- MgCd₃Se₄O₁₂ (P-1): r²SCAN electron band mass 1.90 mₑ
- IrNa₂H₅ (Pnma): r²SCAN electron band mass 0.82 mₑ